Formula & Symmetry & Functional & Result \\
\hline
IrPt4Zn5 & P4/mmm, #123 & r2SCAN & iridium 5d density of states at the Fermi energy per eV per iridium atom 0.86; platinum 5d density of states at the Fermi energy per eV per platinum atom 0.18; zinc 3d density of states at the Fermi energy per eV per zinc atom 0.012 \\
AgGePd5 & P4/mmm, #123 & r2SCAN & palladium 4d density of states at the Fermi energy per eV per palladium atom 0.27; silver 4d density of states at the Fermi energy per eV per silver atom 0.12; germanium 4s density of states at the Fermi energy per eV per germanium atom 0.081; germanium 4p density of states at the Fermi energy per eV per germanium atom 0.34 \\
Chevrel phase Mo6Se8Tb & - & r2SCAN & terbium 5d density of states at the Fermi energy per eV per terbium atom 0.21; molybdenum 4d density of states at the Fermi energy per eV per molybdenum atom 0.83; selenium 4p density of states at the Fermi energy per eV per selenium atom 0.27 \\
terbium tetraboride & P4/mbm, #127 & r2SCAN & terbium 5d density of states at the Fermi energy per eV per terbium atom 0.21; boron 2p density of states at the Fermi energy per eV per boron atom 0.054 \\
InPd6Ta & P4/mmm, #123 & r2SCAN & tantalum 5d density of states at the Fermi energy per eV per tantalum atom 0.17; palladium 4d density of states at the Fermi energy per eV per palladium atom 0.049; indium 5s density of states at the Fermi energy per eV per indium atom 0.022; indium 5p density of states at the Fermi energy per eV per indium atom 0.27 \\
AsFeGeO & Pmc21, #26 & r2SCAN & iron 3d density of states at the Fermi energy per eV per iron atom 0.57; germanium 4s density of states at the Fermi energy per eV per germanium atom 0.089; germanium 4p density of states at the Fermi energy per eV per germanium atom 0.17; arsenic 4s density of states at the Fermi energy per eV per arsenic atom 0.010; arsenic 4p density of states at the Fermi energy per eV per arsenic atom 0.13; oxygen 2p density of states at the Fermi energy per eV per oxygen atom 0.075 \\
Ir2CrGa & I4/mmm & r2SCAN & iridium 5d density of states at the Fermi energy per eV per iridium atom 0.27; chromium 3d density of states at the Fermi energy per eV per chromium atom 0.39; gallium 4s density of states at the Fermi energy per eV per gallium atom 0.015; gallium 4p density of states at the Fermi energy per eV per gallium atom 0.12 \\
AgCaGa3 & Cmcm, #63 & r2SCAN & calcium 3d density of states at the Fermi energy per eV per calcium atom 0.29; silver 4d density of states at the Fermi energy per eV per silver atom 0.054; gallium 4s density of states at the Fermi energy per eV per gallium atom 0.053; gallium 4p density of states at the Fermi energy per eV per gallium atom 0.32 \\
AgCa2Zn5 & Cmcm, #63 & r2SCAN & calcium 3d density of states at the Fermi energy per eV per calcium atom 0.61; silver 4d density of states at the Fermi energy per eV per silver atom 0.030; zinc 3d density of states at the Fermi energy per eV per zinc atom 0.006 \\
Sc3Pd2Al7 & R-3m & r2SCAN & scandium 3d density of states at the Fermi energy per eV per scandium atom 0.99; palladium 4d density of states at the Fermi energy per eV per palladium atom 0.14; aluminum 3p density of states at the Fermi energy per eV per aluminum atom 0.25 \\
GaIr5Ti6 & C2/m, #12 & r2SCAN & titanium 3d density of states at the Fermi energy per eV per titanium atom 0.33; iridium 5d density of states at the Fermi energy per eV per iridium atom 0.10; gallium 4s density of states at the Fermi energy per eV per gallium atom 0.035; gallium 4p density of states at the Fermi energy per eV per gallium atom 0.11 \\
Sc2Rh5AuB2 & P4/mbm & r2SCAN & scandium 3d density of states at the Fermi energy per eV per scandium atom 0.32; rhodium 4d density of states at the Fermi energy per eV per rhodium atom 0.53; gold 5d density of states at the Fermi energy per eV per gold atom 0.19; boron 2p density of states at the Fermi energy per eV per boron atom 0.22 \\
AlMgZn & Imma, #74 & r2SCAN & zinc 3d density of states at the Fermi energy per eV per zinc atom 0.013; aluminum 3p density of states at the Fermi energy per eV per aluminum atom 0.34 \\
Ba7Ga10 & R-3m, #166 & r2SCAN & barium 5d density of states at the Fermi energy per eV per barium atom 0.41; gallium 4s density of states at the Fermi energy per eV per gallium atom 0.021; gallium 4p density of states at the Fermi energy per eV per gallium atom 0.22 \\
Mg3Ga5 & Cmcm & r2SCAN & gallium 4s density of states at the Fermi energy per eV per gallium atom 0.060; gallium 4p density of states at the Fermi energy per eV per gallium atom 0.23 \\
As2CaCu4 & P42/mnm, #136 & r2SCAN & calcium 3d density of states at the Fermi energy per eV per calcium atom 0.13; copper 3d density of states at the Fermi energy per eV per copper atom 0.091; arsenic 4s density of states at the Fermi energy per eV per arsenic atom 0.026; arsenic 4p density of states at the Fermi energy per eV per arsenic atom 0.27 \\